Calculated properties

r2SCAN gives La<sub>3</sub>Y<sub>2</sub>Si<sub>5</sub> in Amm2 (remark: the magnetic order is undecided) a highest magnetic moment on any atom of 0.14 Bohr magnetons, a saturation magnetization of 0.01 T and a magnitude of the spin polarisation of the Fermi-level density of states of 6 %.
r2SCAN+rVV10 gives VSbS3 in Pnma a highest magnetic moment on any atom of 1.69 Bohr magnetons, a saturation magnetization of 0.23 T and an energy by which FM order is favored over the best competing order of 2.4 meV per magnetic atom.
r2SCAN predicts that W<sub>2</sub>NiCu in P-3 (remark: the magnetic order is undecided) has a highest magnetic moment on any atom of 0.75 Bohr magnetons, a saturation magnetization of 0.11 T, a magnitude of the spin polarisation of the Fermi-level density of states of 31 % and an energy by which FM order is favored over the best competing order of 0.0 meV per magnetic atom.
r2SCAN+U+rVV10 predicts that MnCrF<sub>7</sub> in C2 (remark: the magnetic order is undecided) has a highest magnetic moment on any atom of 2.40 Bohr magnetons, a saturation magnetization of 0.35 T and an energy by which FM order is favored over the best competing order of -1 meV per magnetic atom.
r2SCAN gives V<sub>4</sub>Mn<sub>3</sub>Ga in Im-3m a highest magnetic moment on any atom of 3.01 Bohr magnetons, a saturation magnetization of 0.04 T and a magnitude of the spin polarisation of the Fermi-level density of states of 23 %.
r2SCAN gives Ti4CoIr in Cmmm (remark: the magnetic order is undecided) a highest magnetic moment on any atom of 1.40 Bohr magnetons, a saturation magnetization of 0.00 T, a magnitude of the spin polarisation of the Fermi-level density of states of 0.00 % and an energy by which FM order is favored over the best competing order of -2 meV per magnetic atom.
r2SCAN gives U<sub>2</sub>TiC<sub>2</sub> in Pm a highest magnetic moment on any atom of 1.03 Bohr magnetons, a saturation magnetization of 0.04 T and a magnitude of the spin polarisation of the Fermi-level density of states of 2 %.
r2SCAN+U predicts that SrV<sub>4</sub>O<sub>10</sub> in P-1 (remark: the magnetic order is undecided) has a highest magnetic moment on any atom of 0.66 Bohr magnetons, a saturation magnetization of 0.12 T and an energy by which FM order is favored over the best competing order of 0.0 meV per magnetic atom.